Calculated properties

formula; symmetry; system; functional; mean distance to the closest neighbouring atom [angstrom]; geometric slab thickness excluding atomic radii [angstrom]; shortest nearest-neighbor distance [angstrom]
C1 Cr2 N1 Nb2; P2₁/m, monoclinic; (0 1 0) surface, 6.1 Å thin film; DFT (PBEsol); 2.002; 4.653; 1.884
Hf1 N2 Zr1; P6̄m2, hexagonal; (112̄0) surface, 4.8 Å thin film; DFT (PBE); 2.116; 3.059; 2.058